{"compound": "monoclinic HfTe₈TiWZr", "space_group": "C2, No. 5", "method": "PBEsol+DMFT", "calculated band gap [eV]": 0.0}
{"compound": "trigonal Br₆GePb₂", "space_group": "P-31m, No. 162", "system": "nanosheet, 1 layer", "method": "HSE03", "calculated band gap [eV]": 3.2}
{"compound": "Zr2Sn2S7Se", "space_group": "Pm", "method": "HSE12", "calculated band gap [eV]": 1.2}
{"compound": "orthorhombic CuPdSc", "space_group": "Cmcm, No. 63", "method": "TASK", "calculated band gap [eV]": 0.0}
{"compound": "(100)-oriented tetragonal GaLaRh surface", "space_group": "P4/nmm, No. 129", "system": "10.7 Å film", "method": "mBEEF", "calculated band gap [eV]": 0.0}
{"compound": "Zr3MoC2N2", "space_group": "Cm", "system": "(010) surface, 4.8 Å film", "method": "hybrid DFT (HSE06)", "calculated band gap [eV]": 0.0}
{"compound": "(10-10)-oriented hexagonal Al₃Pd₂Sc₃Si surface", "space_group": "P-62m, No. 189", "system": "6.1 Å film", "method": "hybrid DFT (HSE06)", "calculated band gap [eV]": 0.0}
{"compound": "Hf2Pt3Pd", "space_group": "P4mm", "system": "(110) surface, 9.7 Å film", "method": "DFT (PBEsol)", "calculated band gap [eV]": 0.0}
{"compound": "Ni3AuInBi", "space_group": "P3m1", "method": "hybrid DFT (HSE06)", "calculated band gap [eV]": 0.0}
{"compound": "triclinic IrRu₂Ti₄", "space_group": "P-1, No. 2", "method": "hybrid DFT (HSE06)", "calculated band gap [eV]": 0.0}
{"compound": "(100)-oriented tetragonal Ga₂HfY₂ surface", "space_group": "P4/mbm, No. 127", "system": "18.2 Å film", "method": "r2SCAN+SOC", "calculated band gap [eV]": 0.0}
{"compound": "orthorhombic GeSeTe", "space_group": "Pmm2, No. 25", "method": "r2SCAN+D3(BJ)", "calculated band gap [eV]": 0.0}